Calculated properties

MoSe₂ (P6̄m2, #187) was studied in PBEsol+DMFT, where its largest lasting moment of a d shell in the paramagnet equals 0.064 μB and its largest instantaneous moment of a d shell equals 1.749 μB.